Computed values

compound  space group  system  theory  remark  result
α-cristobalite SiO₂(101) surface with 4.9 single silanol groups/nm²  -  reaction O-AlMeCl* + H → O-AlCl(CH2)* + H2 (hydrogen abstraction by a radical; following O-H* + AlMe2Cl → O-AlMeCl* + CH4; the grafted Al is bonded to one O and one OH of the surface), simulation box cross-sectional area: 1.63 nm2  transition-state theory on r2SCAN+rVV10  not checked against measurements  log10 of the pseudo-first-order rate constant (s⁻¹) for reaction of a free site with the gas at 1 Torr and 100 °C 3.8; log10 of the pseudo-first-order rate constant (s⁻¹) for reaction of a free site with the gas at 1 Torr and 200 °C 3.9; log10 of the pseudo-first-order rate constant (s⁻¹) for reaction of a free site with the gas at 1 Torr and 300 °C 3.9; log10 of the pseudo-first-order rate constant (s⁻¹) for reaction of a free site with the gas at 1 Torr and 400 °C 3.9
Co  Fm-3m  Ti_Co-C_i pair, supercell of 108 sites, pair distance 3.05 Å, 3 shared host neighbours, C with 6 neighbouring Co  PBEsol on rescaled r2SCAN geometries  not checked against measurements  binding energy of the complex (positive if association is favoured) 0.121 eV
alpha-Al₂O₃  R-3c  lanthanum incorporated on the aluminum sublattice complexed with hafnium incorporated on the aluminum sublattice, charge 0, spin 1/2, about C3 symmetry, nucleus: O with 2 Al at 1.83 to 1.84 Å, 1 Hf at 2.11 Å and 1 La at 2.48 Å, 2.11 Å from the atom with the most spin, mean of 3 alike  HSE06  -  isotropic ¹⁷O hyperfine constant A_iso -1.90 MHz; axial component of the ¹⁷O hyperfine tensor, (A∥ − A_iso)/2 -3.62 MHz; nuclear quadrupole coupling constant of ¹⁷O -3.55 MHz; EFG asymmetry (Vxx − Vyy)/Vzz 0.46; Voronoi spin population of the atom 0.050 electrons; local p-channel spin population (PAW-sphere projection) 0.008 electrons
(0001)-oriented LaF₃ surface  -  ligand transfer F* + BF2Cl → Cl* + BF3, which hands Cl to a top La atom (originally bonded to 9 F), periodic surface cell, 1.33 nm² in area  RPBE//r2SCAN+rVV10  not checked against measurements  energy of the deepest well located, relative to the separated reactants -0.87 eV; reaction energy from the deepest bound state found to the separated products 0.38 eV
a Ge dangling bond (backed by three O) with added Cl near the interface of nitrided GeO2 on Ge(001)  -  5.1 Å into the amorphous GeO2 from interface 1  r2SCAN  one site in one model; the site was built around H, so may be tight; a lower structure may be missing; not checked against measurements  chlorine binding energy (positive when bound, relative to the free atom) for a charge-conserving reaction at q = 0 3.81 eV; BE relative to gas-phase atomic Cl (EC − EF = 0 in Ge, positive = favorable binding) 3.70 eV
amorphous ZrO2 on amorphous Al2O3  -  O vacancy (charge +1; spin moment 1 μB; 0.5 Å into the amorphous Al2O3 from the interface; nearest its centre are Al at 1.8 Å, Zr at 2.0 Å and O at 2.1 Å) in a stack  PBEsol on HSE06 geometries  atoms' shifts narrowly missed their lab check; one small model of the interface  defect-induced initial-state Al 2p core-level shift for one atom 1.8 Å from the defect center 0.14 eV; defect-induced initial-state Zr 3d core-level shift for one atom 2.0 Å from the defect center 0.20 eV; defect-induced initial-state O 1s core-level shift for one atom 2.1 Å from the defect center 0.25 eV; defect-induced initial-state O 1s core-level shift for one atom 2.4 Å from the defect center 0.20 eV; defect-induced initial-state Al 2p core-level shift for one atom 2.5 Å from the defect center -0.32 eV; defect-induced initial-state O 1s core-level shift for one atom 2.6 Å from the defect center 0.30 eV
ordered Hf₀.₅Zr₀.₅O₂  Pc  nitrogen incorporated on the oxygen sublattice complexed with aluminum incorporated on the hafnium sublattice, polar orthorhombic phase, Hf and Zr in alternate (001) planes, charge -1, spin 1/2, on the O site with 2 Hf and 1 Zr at a mean 2.11 Å, about C1 symmetry, nucleus: Zr with 6 O at 2.01 to 2.34 Å and 1 N at 2.25 Å, 2.25 Å from the atom with the most spin  HSE06  this charge is never the stable one  CQ(⁹¹Zr) 26.3 MHz; EFG asymmetry (Vxx − Vyy)/Vzz 0.61; Voronoi spin population of the atom -0.004 electrons; s contribution to the site's PAW-sphere spin magnetisation -0.003 electrons; atomic d spin population ρd (PAW sphere) -0.006 electrons; Nf↑ − Nf↓ in the atom's PAW sphere 0.001 electrons
Si  -  oxygen interstitial complexed with a substitutional tellurium atom, charge +1, spin 1/2, about Cs symmetry, nucleus: Si with 4 Si at 2.35 to 2.36 Å, 5.75 Å from the atom with the most spin, mean of 2 alike, the higher in isotropic coupling's size of 2 such  HSE06  probably depends on the cell's size; the isotropic part lacks core polarization  isotropic ²⁹Si hyperfine parameter A_iso -22.4 MHz; b(²⁹Si) (A∥ = a + 2b) -0.39 MHz
thermal ALD of Ir on Ir(100) from Ir(CH2CHCH2)(CO)3, then O2  -  doses: 10 Pa for 2 s then 100 Pa for 10 s, with 5 s purges  a mean-field microkinetic model on optB88-vdW//rev-vdW-DF2 (worse than guessing on published processes)  this model missed its lab check; the precursor already loosens a ligand as it lands; the model has no sink for the precursor's carbon, so any that stays limits growth  T_low of the atomic layer deposition window, scanned from 50 to 400 °C 175 °C
H⁺ release from [Hg(C₂H₈N₂)(H₂O)₃]²⁺ yielding [Hg(C₂H₈N₂)(OH)(H₂O)]⁺ + H₂O in water  -  ligand, in any protonation state: ethylenediamine  PBE0-D3(BJ)/SMD//B3LYP-D4 with no outer waters and a literature proton hydration energy  the same calculation in ωB97M-V/SMD missed its lab check; the method's mean absolute error on like measurements is 4.1 log units  acidity constant pK_a at 25 °C 0.8
single Au adatom on monolayer h-BN under 3% of biaxial tension  -  -  HSE06+D3(BJ)//r2SCAN+rVV10  the same calculation in r2SCAN+rVV10 missed its lab check on metal adatoms  adsorption energy relative to the free atom (negative = bound) -0.350 eV
Ge  -  substitutional tellurium atom, net charge +1, 1 unpaired e⁻, 1E20 defects/cc, free-carrier scattering omitted  HSE06 (partly with r2SCAN force constants) + T-matrix and Boltzmann transport  the same calculation in r2SCAN missed its lab check on dopants that give free carriers; leaves out scattering by the defect's spin or reorientation; from a small supercell, whose images affect the defect strongly  κL (300 K, defect mass perturbation only) 56.1 W/m·K; lattice thermal conductivity at room temperature with defect scattering from force-constant changes only 44.5 W/m·K
BAs:Te (F-43m, N_Te = 5.7×10²⁰ cm⁻³, 1.56% of As sites)  -  periodically repeated neutral dopants, lattice constants fixed at the undoped r2SCAN values  r2SCAN  the same calculation in HSE06 missed its lab check  relative SOC correction to m_opt for the undoped host with rigid bands at the same electron concentration n 0.0 %
polar orthorhombic (Pca21) ZrO₂ with Sc on 12.5% of the cation sites and compensating vacancies on 3.12% of the O sites  -  (001) layer strained biaxially by +2%, random alloy modelled by a single Zr₂₈Sc₄O₆₂ SQS, no domain walls, long axis as 1 and polarization direction as 3, fluorite taken as the nonpolar reference  r2SCAN  not checked against measurements; the polar phase is strongly distorted  C44 65 GPa; C55 30 GPa; C66 65 GPa
H₂PO₄⁻ pathway for Si–O cleavage of the SiO_xN_y model cluster Si(NH₂)₃-OSiH₃ in water  -  3 added explicit waters, c(etchant) = 1 mol/L, associative path instead of the lowest path located  ωB97M-V/C-PCM//B3LYP-D4  this method missed its lab check  ΔG‡(25 °C, largest rise from reactants or any earlier minimum) 94.8 kJ/mol
zinc-blende InP  F-43m  C on P's site next to a vacancy of P, charge +2, Cs symmetry, local vibrational mode: the highest of 3, mainly a stretch of In-C  HSE06 at r2SCAN's lattice  -  harmonic frequency calculated in the 64-atom host supercell with one k-point 596 1/cm
single absorbed water molecule (intact H₂O or 2 OH) in bulk amorphous Ga-Zn oxide, Ga:Zn = 1:2  -  averaged over sites on void surfaces, EF at the CBM, vs H₂O(g)  DD-PBE0  a learned potential made the glass; not checked against measurements, and a related check on crystals missed; without dispersion  formation energy, charge 0, as two hydroxyls -1.17 eV; E^f(q = 0) for the non-dissociated molecule -0.71 eV
amorphous In-Ga-Zn oxide (In:Ga:Zn = 1:4:1)  -  O atom (bonded to 1 In and 2 Ga at 1.79 to 2.19 Å), defect-free, quenched sample 4  r2SCAN  such values missed their lab check; a learned potential made the glass; the sign means little, as η is near 1  ¹⁷O quadrupolar coupling constant C_Q 3.75 MHz; electric-field-gradient (EFG) asymmetry η 0.91
bilayer of PtSSe (Se-Pt-S from the bottom) on PtSSe (S-Pt-Se from the bottom) midway between AbC AbC and AbC BcA stacking  -  site order: bottom to top, uppercase = anion  LDA  not checked against measurements  stacking energy relative to AbC AbC 49.91 meV per unit cell; interlayer separation measured between the facing planes of atoms 3.020 angstrom
adlayer of acac on Al/Cu-terminated η2-CuAl(001) (axes b < c < a)  -  1.48 nm² cell, acac: acetylacetonate  RPBE//rev-vdW-DF2  not checked against measurements  Ē_f per adsorbate (θ = 0.7 nm⁻², zero of energy: CH₄(g), H₂O(g), H₂(g)) 4.69 eV; Ē_f per adsorbate (θ = 1.4 nm⁻², zero of energy: CH₄(g), H₂O(g), H₂(g)) 4.80 eV; Ē_f per adsorbate (θ = 2.0 nm⁻², zero of energy: CH₄(g), H₂O(g), H₂(g)) 4.87 eV; Ē_f per adsorbate (θ = 2.7 nm⁻², zero of energy: CH₄(g), H₂O(g), H₂(g)) 4.98 eV; Ē_f per adsorbate (θ = 3.4 nm⁻², zero of energy: CH₄(g), H₂O(g), H₂(g)) 5.35 eV; Ē_f per adsorbate (θ = 4.1 nm⁻², zero of energy: CH₄(g), H₂O(g), H₂(g)) 6.08 eV
amorphous gallium zinc oxide with an atomic Ga:Zn ratio of 5:1  -  O atom (bonded to 2 Ga and 1 Zn; 3.97 Å from the defect) at an O vacancy holding two H (charge 0; as two H on metals; the missing O was bonded to 3 Ga; nearest metals Ga at 1.7 Å, Ga at 1.9 Å, Ga at 2.0 Å, Ga at 3.2 Å and Zn at 3.2 Å)  HSE06 on r2SCAN geometries  such values missed their lab check; a learned potential made the glass; includes a lasting rearrangement of the glass  ¹⁷O quadrupolar coupling constant C_Q 5.14 MHz
hydroxylated monoclinic ZrO2(-111), with 4.5 bridging OH per nm²  -  Hf atom (bonded to 4 N, and to 2 O of the surface) of intact adsorbed Hf(NEtMe)4, coverage 0.75 per nm²  r2SCAN+rVV10  at best metastable, as a reacted form is lower; a bond of the surface opens  shortest Hf–N bond length 2.08 angstrom; largest bond length d(Hf–N) 2.36 angstrom; distance from Hf to the nearest surface O atom 2.17 angstrom; Hf-O bond length to surface (max) 2.42 angstrom; height along the surface normal, measured from the adsorbate-free slab's topmost heavy atom 1.6 angstrom
F₂ over W(110) half covered by a (2×1) O adlayer in threefold hollows  -  coverage 0.88 per nm², reacted: split into 2 × F (on W), 1 F-F bond opened  RPBE  -  d_min(F_ads-W_surf) 2.10 angstrom
near-interface Si dangling bond (Si_3 back-bonds) with added SH, HfO₂ on Si(001)  -  0.7 Å inside the Si from interface 2, where its bottom (001) surface meets HfO₂  HISS  one site in one model; the site was built around H, so may be tight; a lower structure may be missing; the passivant also bonds to other atoms; a nearby site is lower; a lower state of another sort isn't counted; its depth differs with its charge; not checked against measurements  Eb (positive if bound) relative to an isolated SH radical at fixed charge 0 3.70 eV; energy released on binding a free SH radical, EF at the VBM of Si 3.67 eV; binding energy (positive if bound) relative to a free SH radical, Fermi level at mid-gap of Si 3.30 eV; energy to remove the bound SH as a free radical, with EF at the CBM of Si 2.60 eV